Calculated properties

PBE0-D3(BJ)/SMD//B3LYP-D4 with no outer waters run on aqueous conversion of [InCl(OH)(H2O)4]⁺ (octahedral, singlet) to [InCl(OH)(H2O)5]⁺ (pentagonal bipyramidal, singlet), balanced with H2O(l) (remark: not checked against measurements) finished: change in standard Gibbs free energy at 25 °C = 16.6 kJ mol⁻¹
LC-ωPBE-D3(BJ)/SMD//B3LYP-D4 with no outer waters run on aqueous conversion of [Pb(HO2)(OH)(H2O)2] (distorted seesaw, singlet, ligand bound by 1 O, protonated at O) to [Pb(HO2)(OH)(H2O)] (trigonal pyramidal, singlet, ligand bound by 1 O, protonated at O), balanced by liquid water; ligand, in any protonation state: peroxide (remark: not checked against measurements) finished: change in standard Gibbs free energy at 25 °C = -14.1 kJ mol⁻¹
ωB97M-V/SMD//B3LYP-D4 with no outer waters run on the aqueous conversion of [Fe(CN)(H2O)5]⁺ (octahedral, quintet, ligand bound by 1 C) to [Fe(CN)(H2O)4]⁺ (trigonal bipyramidal, quintet, ligand bound by 1 C), balanced by liquid water; ligand, in any protonation state: cyanide (remark: not checked against measurements) finished: change in standard Gibbs free energy at 25 °C = 12.9 kJ mol⁻¹
PBE0-D3(BJ)/SMD//B3LYP-D4 with no outer waters run on aqueous conversion of [Ce(HO2)(H2O)7]³⁺ (distorted capped square antiprismatic, singlet, ligand bound by 1 O and 1 OH, protonated at coordinated O) to [Ce(HO2)(H2O)6]³⁺ (square antiprismatic, singlet, ligand bound by 1 O and 1 OH, protonated at coordinated O), balanced by liquid water; ligand, in any protonation state: peroxide (remark: not checked against measurements) finished: change in standard Gibbs free energy at 25 °C = 3.1 kJ mol⁻¹
LC-ωPBE-D3(BJ)/SMD//B3LYP-D4 with no outer waters run on aqueous conversion of [Ga(C3H5NO2S)(H2O)3]⁺ (octahedral, singlet, ligand bound by 1 amine N, 1 carboxyl O and 1 thiol S) to [Ga(C3H6NO2S)(OH)(H2O)3]⁺ (octahedral, singlet, ligand bound by 1 amine N and 1 carboxyl O, protonated at thiol S), balanced by liquid water; ligand, in any protonation state: L-cysteinate (remark: not checked against measurements) finished: change in standard Gibbs free energy at 25 °C = 12.1 kJ mol⁻¹
ωB97M-V/SMD//B3LYP-D4 with no outer waters run on the aqueous conversion of [Sb(C2O4)(OH)2]⁻ (seesaw, singlet, ligand bound by 2 carboxyl O) to [Sb(C2O4)(OH)2(H2O)]⁻ (square pyramidal, singlet, ligand bound by 2 carboxyl O), balanced by liquid water; ligand, in any protonation state: oxalate (remark: not checked against measurements) finished: change in standard Gibbs free energy at 25 °C = 15.1 kJ mol⁻¹
r2SCAN-D4/SMD//B3LYP-D4 with no outer waters run on aqueous conversion of [MoO2(C2O4)(H2O)2] (distorted octahedral, singlet, ligand bound by 2 carboxyl O) to [MoO2(C2HO4)(OH)(H2O)2] (octahedral, singlet, ligand bound by 1 carboxyl O, protonated at carboxyl O), balanced by liquid water; ligand, in any protonation state: oxalate (remark: not checked against measurements) finished: change in standard Gibbs free energy at 25 °C = 11.8 kJ mol⁻¹
PBE0-D3(BJ)/SMD//B3LYP-D4 with no outer waters run on aqueous conversion of [Zn(CH3O3S)(H2O)5]⁺ (octahedral, singlet, ligand bound by 1 sulfuryl O) to [Zn(CH3O3S)(H2O)4]⁺ (trigonal bipyramidal, singlet, ligand bound by 1 sulfuryl O), balanced by liquid water; ligand, in any protonation state: methanesulfonate (remark: not checked against measurements) finished: change in standard Gibbs free energy at 25 °C = 6.7 kJ mol⁻¹